Simulation summary

formula & case & functional & remark & reaction energy to the adsorbed products, relative to the separated reactants [eV] \\
\hline
clean Ru(0001) surface & reaction MoO2Cl2 → MoO2Cl* + Cl* at a full inhibitor layer of butanal (bound by butanal → C4H7O* + ½ H2; 3.8 per nm²), less one molecule per cell,, 1.57 nm² cell & r²SCAN+rVV10 & not checked against measurements; the inhibitors move aside, over an unknown barrier & -2.90 \\